First-principles data

elementary step NbI5* + SiI3* → NbI4* + SiI4* on Si-terminated NbSi2(10-12) by rev-vdW-DF2 (remark: close to its periodic image, so may depend on the cell's size; further bonds break past the saddle) → Nb-I distance in the transition state (breaking bond) 3.06 Å, I-Si distance in the transition state (forming bond) 3.31 Å, magnitude of the transition state's imaginary frequency (rigid slab) 105 cm-1, net Bader charge on the adsorbate in the transition state -1.00 e, zero-point correction to the forward barrier -0.01 eV